DFT-PBEsol run on 32 µm of 3C-C, doped to 2e15 cm⁻³ finished: energy relative to the phase-separated binaries = 0.0 meV per atom
DFT-PBEsol run on AlIn3AsSb3 structure under an imposed strain of −1% finished: energy relative to the phase-separated binaries = 60.1 meV per atom
DFT-PBEsol run on 1.05 µm, 1×10¹⁵ cm⁻³ doped AlAs layer finished: energy relative to the phase-separated binaries = 0.0 meV per atom
DFT-PBEsol run on InAs structure under an imposed strain of −2% finished: energy relative to the phase-separated binaries = 0.0 meV per atom
DFT-PBEsol run on Ga3InAsSb3 structure under an imposed strain of −2% finished: energy relative to the phase-separated binaries = 38.8 meV per atom
DFT-PBEsol run on In2AsP structure under an imposed strain of −2% finished: energy relative to the phase-separated binaries = 5.9 meV per atom
DFT-PBEsol run on Ga3InAs3Sb structure under an imposed strain of +1.7% finished: energy relative to the phase-separated binaries = 53.1 meV per atom
DFT-PBEsol run on 10 µm of 3C-AlN, doped to 1e16 cm⁻³ finished: energy relative to the phase-separated binaries = 22.7 meV per atom
DFT-PBEsol run on GaIn3As4 system finished: energy relative to the phase-separated binaries = 13.2 meV per atom
DFT-PBEsol run on 1 µm, 1×10¹⁵ cm⁻³ doped AlGaAs2 layer finished: energy relative to the phase-separated binaries = 4.4 meV per atom
DFT-PBEsol run on In4P3Sb structure under an imposed strain of −1% finished: energy relative to the phase-separated binaries = 41.3 meV per atom
DFT-PBEsol run on 10 µm of 2H-GaN, doped to 6e15 cm⁻³ finished: energy relative to the phase-separated binaries = 0.0 meV per atom
DFT-PBEsol run on 0.59 µm, 1×10¹⁵ cm⁻³ doped AlIn3As4 layer finished: energy relative to the phase-separated binaries = 7.7 meV per atom
DFT-PBEsol run on 20-µm-thick wurtzite SiC drift layer doped at 4×10¹⁵ cm⁻³ finished: energy relative to the phase-separated binaries = 0.6 meV per atom
DFT-PBEsol run on 4H-BN (thickness 20 µm, doping 4e15 cm⁻³) finished: energy relative to the phase-separated binaries = 6.9 meV per atom
DFT-PBEsol run on Al2GaInP4 film of thickness 1.4 µm and doping density 3 × 10^16 cm^-3 finished: energy relative to the phase-separated binaries = 14.7 meV per atom